Simulation summary

With PBE0-D3(BJ)//ωB97X-D3(BJ), we obtain for the gas-phase dissociative ionization e⁻ + HfH(iPr)3 → HfH(iPr)2 + iPr⁺ + 2 e⁻ (remark: not checked against measurements) a thermochemical threshold energy at 0 K of 10.45 eV.
Calculations on the etch step (*Si)2(*SiH)SiCl + HF(g) → (*Si)2SiClF + *SiH2 (HF breaking the Si-Si dimer bond) on H/Si(100)-(2×1) with H-Si-Si-H dimers (1.18 nm² cell) with r²SCAN+rVV10 (remark: this method missed its lab check on barriers) yield an activation barrier (from the adsorbed state) of 1.67 eV, a transition-state energy (relative to the separated reactants) of 1.31 eV and a reverse barrier of 2.62 eV.
Calculations on the reaction Zn(CH3)2(g) → ZnCH3* + CH3* (dissociative adsorption) at the two atoms of one dimer (bare As and bare As) on clean GaAs(001)-β2(2×4) (the dimer is a top one, 2.55 nm² cell) with transition-state theory on rev-vdW-DF2//r²SCAN+rVV10 (remark: r2SCAN+rVV10 missed its lab check on barriers; a lower path may exist) yield a log10 of the rate of crossing the barrier in s⁻¹ (from the gas at 1 Torr, per free site, 400 °C) of -6.9, a log10 of the rate of crossing the barrier in s⁻¹ (from the gas at 1 Torr, per free site, 550 °C) of -5.2, a log10 of the rate of crossing the barrier in s⁻¹ (from the gas at 1 Torr, per free site, 700 °C) of -4.0, a log10 of the rate constant of crossing the barrier in s⁻¹ (from the adsorbed state, 400 °C) of 1.2, a log10 of the rate constant of crossing the barrier in s⁻¹ (from the adsorbed state, 550 °C) of 3.2 and a log10 of the rate constant of crossing the barrier in s⁻¹ (from the adsorbed state, 700 °C) of 4.6.
With harmonic transition-state theory on optB88-vdW//rev-vdW-DF2, we obtain for the reaction Al(N(CH3)2)F* → AlF* + N(CH3)2* on Al-terminated RuAl(100) (remark: the same calculation in rev-vdW-DF2 missed its lab check on barriers) a log10 of the forward rate constant in s⁻¹ (200 °C) of 2.4, a log10 of the forward rate constant in s⁻¹ (300 °C) of 4.4, a log10 of the forward rate constant in s⁻¹ (400 °C) of 5.8 and a log10 of the backward rate constant in s⁻¹ (300 °C, per site at unit coverages) of 9.9.
Calculations on the SO⁻ + F dissociation channel of electron attachment to an isolated SOF molecule with r²SCAN-D4//ωB97X-D3(BJ) (remark: not checked against measurements) yield a thermochemical threshold energy at 0 K of 2.69 eV.
Calculations on the aqueous cleavage of the Si-Si bond of SiF-Si at a corner of a ten-atom cage cut from silicon and capped with H, as on a (111) face (a cluster model of silicon) by F⁻ (3 further explicit waters, etchant at 1 mol/L, associative path) with LC-ωPBE-D3(BJ)/SMD//B3LYP-D4 (remark: this method missed its lab check) yield a Gibbs energy of the reactant complex relative to the separated reactants (25 °C) of 36.9 kJ/mol, a Gibbs energy of the first intermediate relative to the separated reactants (adduct, 25 °C) of 38.2 kJ/mol, a Gibbs energy of the second intermediate relative to the separated reactants (with the bond broken and a new group on the center, 25 °C) of 84.9 kJ/mol, a Gibbs energy of the third intermediate relative to the separated reactants (with the bond broken and a new group on the center, 25 °C) of 90.2 kJ/mol, a Gibbs energy of the fourth transition state relative to the separated reactants (H transfer, 25 °C) of 86.3 kJ/mol and a Gibbs energy of the product complex relative to the separated reactants (25 °C) of -49.1 kJ/mol.
With optB88-vdW//r²SCAN+rVV10, we obtain for the reaction Ru(tmm)(CO)3 → C7H5O3Ru* + H* (by C-H scission; Ru(tmm)(CO)3 = tricarbonyl(trimethylenemethane)ruthenium) at a full inhibitor layer of butanethiol (bound by BuSH → C4H9* + S* + ½ H2; 2.7 per nm²) on bare W(110) (1.48 nm² cell) (remark: not checked against measurements; an unconfirmed saddle; the inhibitors move aside, over an unknown barrier) a transition-state energy (relative to the separated reactants) of 0.47 eV, an activation barrier (from the adsorbed state) of 1.20 eV and a shift of the transition-state energy by the inhibitor (inhibited less uninhibited surface, each at its best site) of 5.05 eV.
With PBEsol, we obtain for the band of the Si-I stretch of I bonded to Si (mixed with the skeletal bend at SiH2 bonded to I and O; one mode per cell) at the reacting site after the step O-H* + SiH2I2 → O-SiH2I* + HI on α-cristobalite SiO2(101) with a single-silanol density of 4.9 nm⁻² (1.6 nm² cell) (remark: not checked against measurements; the product may have lower forms; less sure, as it couples to atoms that were held; rough, from few k-points) an infrared intensity (per cell, summed over both in-plane directions) of 81 km/mol.
With a collision-limit estimate on CCSD(T)//PBE0-D3(BJ), we obtain for the gas-phase reaction GaMe2Br → GaMe2 + Br (remark: not checked against measurements) a log10 of an upper bound on the high-pressure rate constant in s⁻¹ (200 °C) of -27.8, a log10 of an upper bound on the high-pressure rate constant in s⁻¹ (300 °C) of -20.1 and a log10 of an upper bound on the high-pressure rate constant in s⁻¹ (400 °C) of -14.6.
Calculations on an O vacancy near the interface of amorphous Al2O3 on amorphous InGaZnO4 (5.1 Å into the amorphous Al2O3 from interface 1, at a site bonded to 4 Al) with HISS (remark: one site in one model; one charge is only metastable; the same calculation in HSE06 missed its lab check) yield a transition level above valence band of amorphous InGaZnO4 (+1/0) of 4.06 eV.
Calculations on dissociation of adsorbed N2H4 into 2 adsorbed NH2 on Ru(0001) at an O precoverage of 11.8 nm⁻² (1.02 nm² cell) with rev-vdW-DF2 (remark: not checked against measurements) yield a reaction energy (each species adsorbed separately) of -0.85 eV.
With CCSD(T)//PBE0-D3(BJ), we obtain for the gas-phase reaction Mo(NMe2)4 + NH3 → Mo(NH2)(NMe2)3 + HNMe2 (remark: not checked against measurements) a reaction enthalpy at 298 K of 25.8 kJ/mol.
With HSE06, we obtain for Ba2Pd5Ge4 (Cmce, #64) (r2SCAN structure, axes c < a < b) a ballistic conductance per area (across the (001) plane) of 0.311 ×10¹⁵ S/m², a ballistic conductance per area (across the (100) plane) of 0.246 ×10¹⁵ S/m², a ballistic conductance per area (across the (010) plane) of 0.196 ×10¹⁵ S/m², a ballistic conductance per area (across the (110) plane) of 0.231 ×10¹⁵ S/m², a ballistic conductance per area (across the (101) plane) of 0.305 ×10¹⁵ S/m² and a ballistic conductance per area (across the (011) plane) of 0.295 ×10¹⁵ S/m².
With transition-state theory on ωB97M-V//PBE0-D3(BJ), we obtain for the gas-phase reaction Hf(OtBu)4 + NH3 → Hf(NH2)(OtBu)3 + tBuOH (remark: not checked against measurements; the saddle lies below the separated products; the barrier from the reactants' complex may be much higher) a log10 of the rate per molecule in s⁻¹ under 100 Pa of the co-reactant (200 °C) of -4.0, a log10 of the rate per molecule in s⁻¹ under 100 Pa of the co-reactant (300 °C) of -3.4 and a log10 of the rate per molecule in s⁻¹ under 100 Pa of the co-reactant (400 °C) of -2.9.
With r²SCAN on HSE06 geometries, we obtain for a Ti_{i} center in m-HfO2 (charge -1, spin 1/2, about C1 symmetry, nucleus: Hf with 7 O at 2.03 to 2.25 Å, 5.15 Å from the atom with the most spin) (remark: hardly checked against measurements for such a metal; the orbital term is left out, and may be large; the isotropic part lacks core polarization) an isotropic ¹⁷⁷Hf hyperfine coupling a of 14.4 MHz and an axial ¹⁷⁷Hf hyperfine coupling b (A∥ = a + 2b) of 0.39 MHz.
With transition-state theory on CCSD(T)//PBE0-D3(BJ) with Lindemann falloff, we obtain for the gas-phase reaction Si(CH3)3(OH) → Si(CH2)(CH3)2 + H2O (remark: the same calculation in ωB97M-V missed its lab check on main-group rates; the saddle lies below the separated products) a log10 of the rate constant in s⁻¹ (300 °C, in 100 Pa of N2) of -14.9.
With harmonic transition-state theory on optB88-vdW//rev-vdW-DF2, we obtain for the reaction TiH(N(CH3)2)2Cl* + H* → Ti(N(CH3)2)2Cl* + H2* on Al-terminated Al3Ti(110) (remark: the same calculation in rev-vdW-DF2 missed its lab check on barriers; the saddle is only one stage's, and another may be higher; DFT didn't follow the whole path) a log10 of the forward rate constant in s⁻¹ (200 °C, per site at unit coverages) of 4.4, a log10 of the forward rate constant in s⁻¹ (300 °C, per site at unit coverages) of 5.9, a log10 of the forward rate constant in s⁻¹ (400 °C, per site at unit coverages) of 7.0 and a log10 of the backward rate constant in s⁻¹ (300 °C, per site at unit coverages) of 5.4.
Calculations on La3Ru8B6 (Fmmm, #69) (r2SCAN structure, axes a < b < c) with LAK + Boltzmann transport with a constant mean free path (remark: the same calculation in r2SCAN missed its lab check; a component's sign depends on the scattering that is assumed) yield an ordinary weak-field Hall coefficient at 295 K (negative if electron-like) (field along a) of -1.26 ×10⁻¹⁰ m³/C, an ordinary weak-field Hall coefficient at 295 K (negative if electron-like) (field along b) of 0.962 ×10⁻¹⁰ m³/C, an ordinary weak-field Hall coefficient at 295 K (negative if electron-like) (field along c) of -0.510 ×10⁻¹⁰ m³/C and an ordinary weak-field Hall coefficient at 295 K (negative if electron-like) (averaged over directions) of -0.271 ×10⁻¹⁰ m³/C.
With r2SCAN, we obtain for Si migration by the vacancy mechanism in TaC (Fm-3m) (on C's site, paired with a vacancy of C) (remark: not checked against measurements) a solute-vacancy binding energy (positive if they attract) of 0.14 eV.
With r²SCAN+rVV10 on r²SCAN geometries, we obtain for an extra Tl atom in organosilicate glass (SiCOH), CH2 bridge fraction 25% (mean over cells' lowest sites) (remark: not checked against measurements; the glass is a bond-switching model; a charge between them is left out, as it didn't stay on the guest; inside a band) a transition level above valence band (+3/+1) of -0.13 eV.
Calculations on the aqueous-phase reaction GeH(GeH3)(SiH3)-GeH3 + F⁻ (Ge–Ge cleavage, SiGe cluster model) (3 further explicit waters, etchant at 1 mol/L, direct path with no adduct) with ωB97M-V/C-PCM//B3LYP-D4 (remark: this method missed its lab check) yield a Gibbs energy of the reactant complex relative to the separated reactants (25 °C) of 46.6 kJ/mol, a Gibbs energy of the intermediate relative to the separated reactants (with the bond broken and a new group on the center, 25 °C) of 134.4 kJ/mol, a Gibbs energy of the second transition state relative to the separated reactants (Ge-O forms and H transfer, 25 °C) of 159.7 kJ/mol and a Gibbs energy of the product complex relative to the separated reactants (25 °C) of 73.7 kJ/mol.
With dielectric-dependent range-separated hybrid r²SCAN, we obtain for NH2_Se defect in free-standing single-layer 2H-WSe2 a most stable charge with Fermi level in mid gap of 1 e, a highest stable charge of 1 e and a lowest stable charge of -1 e.
With r²SCAN+rVV10, we obtain for antipolar o-HfO2 (Pbca) with 12.5% Gd cation substitution compensated by 3.12% vacancies on the O sublattice (stress-free, one quasi-random Hf28Gd4O62 cell) a volume per cation site of 33.94 Å³.
With r²SCAN+rVV10, we obtain for the reaction N-Ti(NMe2)3* + NH3 → N-Ti(NH2)(NMe2)2* + HNMe2 (co-reactant's ligand exchange; following N-H* + Ti(NMe2)4 → N-Ti(NMe2)3* + HNMe2; the grafted Ti is bonded to one NH of the surface) on β-Si3N4(0001), surface coverage 6.0 NH2 nm⁻² and 6.0 NH nm⁻² (1.50 nm² cell) (remark: this method missed its lab check on barriers) an activation barrier (from the adsorbed state) of 0.85 eV, a transition-state energy (relative to the separated reactants) of 0.42 eV and a reverse barrier (from the adsorbed products) of 0.23 eV.
Calculations on TS1 (aqueous Si–N cleavage by OH⁻, Si(CH3)(NH2)2-NHSiH3 cluster model of SiCN) (3 further explicit waters, etchant at 1 mol/L, associative path; at this point: Si-O forms) with B3LYP-D4/C-PCM yield a Si-N distance (bond to the leaving group) of 1.747 Å, a magnitude of the imaginary frequency of 143 cm-1, a Si-O distance (forming bond) of 2.395 Å and an angle between the forming bond and the bond to the leaving group of 81 degrees.
With r2SCAN, we obtain for an O atom (bonded to 1 In, 1 Ga and 1 Zn; 3.28 Å from the defect) at an O vacancy holding one H (charge -1; as H on metal; the missing O was bonded to 1 In, 1 Ga and 1 Zn; nearest metals Zn at 1.5 Å, Ga at 1.9 Å, In at 2.2 Å, Zn at 2.7 Å and In at 3.1 Å) in low-density amorphous InGaZnO4 (5.24 g/cm³) (remark: such values missed their lab check; a learned potential made the glass; metals trap two of the electrons, and in HSE06 such forms are almost never as stable as charge +1) a quadrupole coupling C_Q of ¹⁷O of 4.93 MHz and a field-gradient asymmetry η of 0.55.
Calculations on the reaction Si-CH3 + H2 → Si-H + CH4 of one molecule with one Si-CH3 bond in hydrogenated amorphous silicon carbide (SiC:H) with 42% H (modelled as Si40C44H60) (at one 1.88 Å bond picked as typical, with the attacked Si bonded to 4 C, and the leaving C to 3 H and 1 Si at angles of 109°, 112° and 113° to the bond) with PBE0-D3(BJ) on r²SCAN+rVV10 geometries (remark: barely checked against measurements; the glass is a bond-switching model; other bonds change too; probably about 0.2 eV too low, to judge by coupled cluster on molecules) yield a transition-state energy (relative to the free gas and the empty glass) of 2.85 eV and an activation barrier (from the molecule's lowest state beside the bond) of 2.74 eV.
Calculations on Ir4Si5 (P2_1/m, #11) (r2SCAN structure, axes b < a < c) with PBEsol yield a product ρλ of resistivity and mean free path (constant mean free path, from the conductivity's mean over directions) of 28.8 ×10⁻¹⁶ Ω m².
Calculations on a Ga atom (bonded to 4 O; to 5 O without the defect; 2.34 Å from the defect) at an O vacancy holding two H (charge +2; as one H on metal and a hydroxyl; the missing O was bonded to 1 In and 2 Ga; nearest metals Ga at 1.6 Å, In at 2.1 Å, Ga at 2.7 Å, Ga at 3.0 Å and In at 3.2 Å) in amorphous In-Ga mixed oxide with a molar In-to-Ga ratio of 1:1 with LAK on r²SCAN geometries (remark: such values missed their lab check; a learned potential made the glass) yield a quadrupole coupling C_Q of ⁷¹Ga of 21.1 MHz.
With TASK on r²SCAN geometries, we obtain for SiGe (F-43m) with Pb on 3.12% of the Si sites (7.3×10²⁰ cm⁻³) (ordered alloy, periodic array of neutral dopants, at the undoped r2SCAN lattice, no spin-orbit coupling) (remark: not checked against measurements) a shift of the valence band edge on doping (aligned at the host's cores) of 0.063 eV, a spectral weight kept by the valence band edge of 96 %, a share of the valence band edge on Pb of 3.8 %, a shift of the conduction band edge on doping (aligned at the host's cores) of -0.015 eV, a spectral weight kept by the conduction band edge of 88 % and a share of the conduction band edge on Pb of 2.0 %.
Calculations on the aqueous reaction H2O2 + SiH(OH)(AsH2)(SiH3) → H2O + Si(OH)2(AsH2)(SiH3) (undissociated molecules at 1 mol/L in pure water, no explicit solvent) with DLPNO-CCSD(T)/CBS//B3LYP-D4 plus ωB97M-V/SMD solvation (remark: checked against only a few measurements) yield a Gibbs energy of reaction at 25 °C of -446.7 kJ/mol.
With PBE0-D3(BJ), we obtain for the gas-phase reaction TiCl3(OtBu) → TiCl3(OH) + Me2C=CH2 a magnitude of the transition state's imaginary frequency of 286 cm-1, a C-H distance in the transition state (breaking bond) of 1.142 Å, a O-C distance in the transition state (breaking bond) of 2.699 Å and a O-H distance in the transition state (forming bond) of 1.797 Å.